Simulation summary

Ba2Ag3AlSn4 [P-4m2] was studied in DFT (r2SCAN), where its permittivity at 633 nm (ε1) equals 4.5 and its permittivity at 633 nm (ε2) equals 15. Co6NiRh [P-6m2, #187] was studied in DFT (r2SCAN), where its permittivity at 633 nm (ε1) equals -10 and its permittivity at 633 nm (ε2) equals 38. YbZn2 [Imma, #74] was studied in DFT (r2SCAN), where its permittivity at 633 nm (ε1) equals -12 and its permittivity at 633 nm (ε2) equals 19. Within DFT (r2SCAN), La2AgO2 [I4/mmm] is found to have a permittivity at 633 nm (ε1) of 5.7 and a permittivity at 633 nm (ε2) of 3.8. ZrPS [P4/nmm, #129] was studied in DFT (r2SCAN), where its permittivity at 633 nm (ε1) equals 4.5 and its permittivity at 633 nm (ε2) equals 11. Ti4TaC4 [I4/m, #87] was studied in DFT (r2SCAN), where its permittivity at 633 nm (ε1) equals 2.6 and its permittivity at 633 nm (ε2) equals 23. ZrTi2Se6 [C2/m, #12] was studied in r²SCAN+rVV10, where its permittivity at 633 nm (ε1) equals -1.7 and its permittivity at 633 nm (ε2) equals 11. Nb4W3Mo4 [C2/m, #12] was studied in DFT (r2SCAN), where its permittivity at 633 nm (ε1) equals -3.8 and its permittivity at 633 nm (ε2) equals 26. Within DFT (r2SCAN), NbCo5 [Cmmm, #65] is found to have a permittivity at 633 nm (ε1) of 5.1 and a permittivity at 633 nm (ε2) of 38. Within DFT (r2SCAN), Fe6NiRh [Cmmm, #65] is found to have a permittivity at 633 nm (ε1) of -3.4 and a permittivity at 633 nm (ε2) of 21. Within DFT (r2SCAN), Hf2Rh3Ga [P-3m1] is found to have a permittivity at 633 nm (ε1) of 4.9 and a permittivity at 633 nm (ε2) of 10. CsAgPb2Cl7 [I-4m2, #119] was studied in r²SCAN+rVV10, where its permittivity at 633 nm (ε1) equals 3.4 and its permittivity at 633 nm (ε2) equals 0.82. Within DFT (r2SCAN), Sc2Hf2C3 [C2/m, #12] is found to have a permittivity at 633 nm (ε1) of 3.5 and a permittivity at 633 nm (ε2) of 13. Within DFT (r2SCAN), Ca2Ni3RhGa4 [P-4m2] is found to have a permittivity at 633 nm (ε1) of -11 and a permittivity at 633 nm (ε2) of 16. Within DFT (r2SCAN), Mg2Ni3Ge2 [R3m, #160] is found to have a permittivity at 633 nm (ε1) of -3.5 and a permittivity at 633 nm (ε2) of 11. Within DFT (r2SCAN), SrAg4Ga2 [Cmmm, #65] is found to have a permittivity at 633 nm (ε1) of -11 and a permittivity at 633 nm (ε2) of 12.